- (110) Si₆Sr surface (space group Cmcm), outermost layer 2 Si, subsurface 2 Si and Sr: r2SCAN surface energy 0.77 J/m2
- c-Hf₃N₄, tantalum on the hafnium site (Ta_Hf): HSE06 transition level above valence band (+1/0) 1.95 eV, transition level below conduction band (+1/0) 0.00 eV